First-principles data

WMoS2Se2, Br substituting for Se (next to 2 Mo and 1 W) in a sheet, 1 in 12 by hybrid DFT (HSE06) -> calculated largest gap near E_F 1.816 eV, calculated occupied-unoccupied gap 0.000 eV
BaMnFeP2 in I-4m2, (100) surface, 7.6 Å film by hybrid DFT (HSE06) (remark: doubtful) -> workfunction 3.4 eV
Sr2Pd5Au5 in Pmmm, Ag_Au (12-fold site), 1 of 10 replaced by hybrid DFT (HSE06) -> density of states N(E) averaged over approximately E_F ± 0.4 eV 0.244 states/eV per atom
ordered Ba5As0.5P2.5 in Amm2 by DFT (PBEsol) (remark: doubtful: the cell and its end members may not have kept one structure) -> ΔH_mix relative to Ba5As3 (P63/mcm) and Ba5P3 (P63/mcm) 1.236 meV per atom
NaBa3SbO6 in R-3c, V_Na^×, 44-atom simulation cell by AM05 -> total spin magnetic moment of the cell 0.940 μB, maximum site-projected spin moment 0.061 μB
Nb3TiC2Ge2 in P3m1, vanadium-for-Ti substitution, 1 of 4 replaced by PET-OMat-S (machine-learned potential) -> substitution energy E_sub 0.9 eV
Sc2Rh5B2Si in P4/mbm, Ge substituting for Si, 1 in 4 by hybrid DFT (HSE06) -> substitution energy E_sub 0.5 eV
(11-20) RuCo3 surface in P-6m2, thickness t = 3.8 Å by hybrid DFT (HSE06) (remark: doubtful) -> workfunction 4.4 eV
GaAl2BP4 in Amm2, Si_Al, 1 of 8 replaced by DFT (PBEsol) -> substitution energy E_sub 1.1 eV
Ca5Zn4Ge in P4/mmm by DFT (LDA) (remark: doubtful: it includes the strain energy of another functional's geometry) -> formation energy per atom -0.2 eV atom⁻¹
ordered Mg0.5Zn0.5SiP2 in I-4, Au_Zn, 1 of 5 replaced by DFT (r2SCAN) -> a 5.560 Å, c 10.33 Å, average of the 4 shortest interatomic distances from the doping site 2.449 Å, relative change in volume per atom 0.282 %
(11-20) Zr2TiVN4 surface in R3m, thickness t = 4.6 Å by PBEsol+DMFT -> largest long-lived d-shell local moment in the paramagnetic state 0.440 μB, highest instantaneous on-site magnetic moment of the d electrons 1.795 μB, ratio of the quasiparticle effective mass to the band mass 1.241
NbNi2Al in P6_3/mmc, Ga_Al, 1 of 8 replaced by HSEsol -> density of states N(E) averaged over approximately E_F ± 0.4 eV 0.379 states/eV per atom
W2SnS5Te in Cm, 2D sheet, N = 2 layers by DFT (r2SCAN) (remark: doubtful) -> EA 5.5 eV
As2SSe2 in R-3m, As_S^×, 35-atom supercell, referenced to the pure elements by PET-OMat-S+D3(BJ) (machine-learned potential) -> formation energy E_f 1.1 eV
TiVMo2O6 in R3, Nb substituting for Ti, 1 in 4 by r2SCAN+rVV10 (remark: doubtful: the cells may differ in a second way, such as a distortion that only some of them made, so their differences needn't come from the stated change) -> substitution energy E_sub 1.1 eV